{"compound": "AlGa2Li3O6", "space_group": "C2/m, #12", "method": "DFT-r2SCAN", "directional harmonic mean hole mass ⟨1/mh*⟩⁻¹ [m₀]": 1.659, "Voigt–Reuss–Hill shear modulus [GPa]": 94.42, "E_VRH [GPa]": 232.9, "Poisson's ratio (Hill)": 0.234, "polycrystalline longitudinal elastic wave velocity vl [km/s]": 7.690}
{"compound": "Cu4Ni", "space_group": "I4/m, #87", "method": "EAM (force field)", "volume [A^3/atom]": 12}